Simulation summary

When a vacant O site in B1 MgO (charge +1, spin 1/2, about Oh symmetry, nucleus: Mg with 6 O at 2.09 to 2.14 Å, 2.91 Å from the atom with the most spin, mean of 24 alike) is calculated with DFT-HSE06, the quadrupole coupling eQVzz/h of ²⁵Mg is 1.07 MHz, the field-gradient asymmetry η is 0.53 and the net spin on the atom (in its Voronoi cell) is 0.001 electrons.